{"formula": "β-Si3N4", "sg": "P63/m", "case": "C on Si's site next to C on Si's site, charge +1, spin 1/2, about Cs symmetry, nucleus: C with 3 N at 1.36 to 1.40 Å, part of the defect, 2.67 Å from the atom with the most spin", "xc": "r2SCAN on HSE06 geometries", "net spin within the atom's Voronoi cell [electrons]": -0.001}
{"formula": "4H-SiC", "sg": "P63mc", "case": "interstitial Ni, 4H polytype, charge +1, spin 1/2, about Cs symmetry, nucleus: C with 4 Si at 1.88 to 1.89 Å, 4.74 Å from the atom with the most spin, mean of 2 alike", "xc": "r2SCAN on HSE06 geometries", "net spin within the atom's Voronoi cell [electrons]": 0.026}
{"formula": "m-hafnia", "case": "La_Hf defect, charge 0, spin 1/2, about C1 symmetry, nucleus: Hf with 7 O at 2.00 to 2.30 Å, 2.1 Å from the atom with the most spin", "xc": "PBEsol on HSE06 geometries", "net spin within the atom's Voronoi cell [electrons]": -0.009}
{"formula": "diamond cubic silicon", "sg": "Fd-3m", "case": "Cr_Si defect, charge 0, spin 1, about Td symmetry, nucleus: Si with 3 Si at 2.35 Å and 1 Cr at 2.44 Å, 2.44 Å from the atom with the most spin, mean of 4 alike", "xc": "HSE06", "remark": "may be spin-contaminated", "net spin within the atom's Voronoi cell [electrons]": -0.210, "l = 0 projected spin population in the atom's PAW sphere [electrons]": -0.021, "p-projected spin magnetization within the atom's PAW sphere [electrons]": -0.100, "integrated d spin density inside the atomic PAW sphere [electrons]": 0.006}
{"formula": "zinc-blende SiGe", "sg": "F-43m", "case": "vacancy of Ge next to a vacancy of Si, an ordered alloy, charge -1, spin 1/2, about C1 symmetry, nucleus: Ge with 3 Si at 2.41 to 2.49 Å, 3.61 Å from the atom with the most spin", "xc": "DD-PBE0 on HSE06 geometries", "remark": "the ground state is unsure; sensitive to the k-mesh", "net spin within the atom's Voronoi cell [electrons]": 0.171}
{"formula": "alpha-quartz silica", "sg": "P3_221", "case": "F_O–V_Si center, charge 0, spin 1/2, about C1 symmetry, nucleus: F with 1 Si at 1.58 Å, part of the defect, 3.15 Å from the atom with the most spin", "xc": "PBEsol on HSE06 geometries", "net spin within the atom's Voronoi cell [electrons]": -0.001}
{"formula": "zinc-blende gallium phosphide", "sg": "F-43m", "case": "P_i defect, charge 0, spin 1/2, about Cs symmetry, nucleus: P with 4 Ga at 2.36 to 2.39 Å, 3.12 Å from the atom with the most spin, mean of 2 alike", "xc": "r2SCAN on HSE06 geometries", "net spin within the atom's Voronoi cell [electrons]": 0.024}
{"formula": "bixbyite indium(III) oxide", "sg": "Ia-3", "case": "Cu_In defect, charge -1, spin 1/2, on the In site with 6 O at a mean 2.19 Å, about C2 symmetry, nucleus: Cu with 4 O at 1.99 to 2.17 Å, part of the defect and with the most spin", "xc": "HSE06", "net spin within the atom's Voronoi cell [electrons]": 0.762, "l = 0 projected spin population in the atom's PAW sphere [electrons]": 0.005, "p-projected spin magnetization within the atom's PAW sphere [electrons]": -0.002, "integrated d spin density inside the atomic PAW sphere [electrons]": 0.770}